| compound | space group | system | functional | remark | result |
|---|---|---|---|---|---|
| Mn₂TiCrTe₆ | No. 146 | neutral point defect Te_Mn (next to 6 Te and 1 Ti), 30-atom supercell | DFT-HSE06 | - | total spin magnetic moment of the cell 3.352 Bohr magnetons; maximum local spin moment 4.512 Bohr magnetons |
| Ca₂RuAgO₆ | No. 146 | point defect K_Ca (site 1 of 2), 1 of 14 replaced | DFT-PBEsol | - | total spin magnetic moment of the cell 6 Bohr magnetons; maximum local spin moment 0.623 Bohr magnetons |
| ZnInGeN₃ | No. 4 | neutral point defect V_Zn, 36-atom supercell | DFT-r2SCAN | - | total spin magnetic moment of the cell 2 Bohr magnetons; maximum local spin moment 0.635 Bohr magnetons |
| C40 chromium disilicide | No. 180 | point defect Cd_Si, 1 of 18 replaced | OFR2 | - | total spin magnetic moment of the cell 1.918 Bohr magnetons; maximum local spin moment 0.647 Bohr magnetons |
| InGa4NAs4 | Cm | neutral As-on-Ga antisite (site 4 of 4), 30-atom cell | DFT (LDA) | doubtful: the k-mesh, or the interpolation on it, may be too coarse | total spin magnetic moment of the cell 0.145 Bohr magnetons; maximum local spin moment 0.017 Bohr magnetons |
| K2PtAs2 | C2/c | neutral As interstitial, 30-atom cell | mBEEF | - | total spin magnetic moment of the cell 1 Bohr magnetons; maximum local spin moment 0.150 Bohr magnetons |
| Mg₂CdSn₃O₆ | No. 1 | point defect N_O (site 2 of 3), 1 of 12 replaced | r2SCAN+D3(BJ) | - | total spin magnetic moment of the cell 1 Bohr magnetons; maximum local spin moment 0.305 Bohr magnetons |
| AgZn₃InS₅ | No. 1 | point defect Bi_S (site 2 of 10), 1 of 20 replaced | vdW-DF2 | - | total spin magnetic moment of the cell 1 Bohr magnetons; maximum local spin moment 0.287 Bohr magnetons |
| Si₂CN₄ | No. 7 | point defect Nb_Si, 1 of 8 replaced | DFT-r2SCAN | - | total spin magnetic moment of the cell 1 Bohr magnetons |
| BaSr₂CaSe₄ | No. 10 | neutral point defect V_Se (next to 2 Ba, 1 Ca and 3 Sr), 32-atom supercell | DFT-PBEsol | doubtful | total spin magnetic moment of the cell 0.500 Bohr magnetons; maximum local spin moment 0.015 Bohr magnetons |
| LaScNiS₃ | No. 11 | point defect P_S (4-fold site), 1 of 12 replaced | PBE0 | doubtful | total spin magnetic moment of the cell 0.250 Bohr magnetons; maximum local spin moment 0.086 Bohr magnetons |
| Cu₃Nb₂O₈ | No. 2 | point defect Ga_Nb, 1 of 4 replaced | DFT-r2SCAN | not the ground state; doubtful: two programs disagree under PBEsol | total spin magnetic moment of the cell 4 Bohr magnetons |
| Ruddlesden-Popper K₃Ni₂F₇ | - | point defect Se_F (site 3 of 3), 1 of 14 replaced | DFT (LDA) | not the ground state | total spin magnetic moment of the cell 7 Bohr magnetons; maximum local spin moment 1.588 Bohr magnetons |
| Mg2ZrTiN4 | P2/m | neutral Zr vacancy, 48-atom cell | DFT-r2SCAN | doubtful: the moment doesn't fit the electron count, so bands are partly filled on this k-mesh | total spin magnetic moment of the cell 2.711 Bohr magnetons; maximum local spin moment 0.561 Bohr magnetons |
| K₂ScBiTe₄ | No. 10 | point defect Sn_Bi, 1 of 4 replaced | DFT (LDA) | doubtful | total spin magnetic moment of the cell 0.398 Bohr magnetons; maximum local spin moment 0.045 Bohr magnetons |
| Na2SrSnCl6 | R3 | Zn substituting for Na (site 1 of 2), 1 in 8 | DFT-r2SCAN | - | total spin magnetic moment of the cell 1 Bohr magnetons; maximum local spin moment 0.460 Bohr magnetons |
| Ga₄BNP₄ | No. 8 | neutral point defect V_P (site 1 of 4), 30-atom supercell | DFT (LDA) | doubtful: the moment doesn't fit the electron count, so bands are partly filled on this k-mesh | total spin magnetic moment of the cell 0.780 Bohr magnetons; maximum local spin moment 0.237 Bohr magnetons |
| HfTiGe₂O₈ | No. 8 | point defect F_O (site 4 of 8), 1 of 24 replaced | TASK | - | total spin magnetic moment of the cell 1 Bohr magnetons; maximum local spin moment 0.829 Bohr magnetons |
| langasite-type Sr₃Fe₃Si₂NbO₁₄ | - | point defect Sb_Si, 1 of 6 replaced | r2SCAN+rVV10 | not the ground state | total spin magnetic moment of the cell 44 Bohr magnetons; maximum local spin moment 3.872 Bohr magnetons |
| SrRuAlO₆ | No. 149 | neutral point defect Srᵢ, 27-atom supercell | mBEEF | - | total spin magnetic moment of the cell 5.002 Bohr magnetons; maximum local spin moment 1.169 Bohr magnetons |
| Ba4OBr6 | P63mc | Cs substituting for Ba (10-fold site), 1 in 16 | r2SCAN+rVV10 | - | total spin magnetic moment of the cell 1 Bohr magnetons; maximum local spin moment 0.896 Bohr magnetons |
| Ba₂LaTaO₆ | No. 148 | point defect Ce_Ba, 25% Ce-doped | DFT-r2SCAN | - | total spin magnetic moment of the cell 2 Bohr magnetons; maximum local spin moment 1.212 Bohr magnetons |
| Sr₂ScTaO₆ | No. 12 | point defect Re_Ta, 1 of 4 replaced | mTASK | - | total spin magnetic moment of the cell 2 Bohr magnetons; maximum local spin moment 1.738 Bohr magnetons |
| Ag₂ZnSiO₄ | No. 7 | point defect Ru_Ag (site 2 of 2), 25% Ru-doped | DFT (LDA) | doubtful: the moment doesn't fit the electron count, so bands are partly filled on this k-mesh | total spin magnetic moment of the cell 2.868 Bohr magnetons; maximum local spin moment 2.200 Bohr magnetons |